porous organosilica glass (SiCOH) with Me/Si = 2/3 (simulation cell: Si27C18O45H54), one triplet O2 molecule, at one cell's lowest site, centred 2.64 Å from the nearest atom of the undisturbed glass, closest contact O to H 2.70 Å, at rest; r²SCAN+rVV10 (remark: the glass is a bond-switching model; the search can miss sites where the gas takes an electron or reacts); Bader charge of the molecule -0.02 e; share of the free molecule's spin that stays on it 0.99; bond length in the molecule 1.225 Å; largest displacement of an atom of the glass 0.16 Å; strain energy of the glass 0.01 eV
non-crystalline Si4O5N2, one N2 molecule, at one cell's lowest site, centred 2.83 Å from the nearest atom of the undisturbed glass, closest contact N to O 2.75 Å, at rest; r²SCAN+rVV10 (remark: a learned potential made the glass); Bader charge of the molecule -0.02 e; bond length in the molecule 1.112 Å; largest displacement of an atom of the glass 0.09 Å; strain energy of the glass 0.03 eV
B/P co-doped amorphous silica (3 B and 2 P per 14 Si, Si28B6P4O75 supercell), one NH3 molecule, at one cell's bottleneck, in a ring of 8 Si, 3 B, 1 P and 12 O atoms, centred 2.08 Å from the nearest atom of the undisturbed glass, closest contact H to O 1.91 Å, at the transition state; r²SCAN+rVV10 (remark: the glass is a bond-switching model; a lower path may be missing); Bader charge of the molecule 0.04 e; longest bond length in the molecule 1.024 Å; largest displacement of an atom of the glass 0.64 Å; strain energy of the glass 1.23 eV
a-SiN:H with 20 at.% H (Si44N62H26 model), one CH4 molecule, at one cell's lowest site, centred 2.09 Å from the nearest atom of the undisturbed glass, closest contact H to H 1.94 Å, at rest; r²SCAN+rVV10 (remark: the glass is a bond-switching model); Bader charge of the molecule -0.02 e; longest bond length in the molecule 1.092 Å; largest displacement of an atom of the glass 0.22 Å; strain energy of the glass 0.14 eV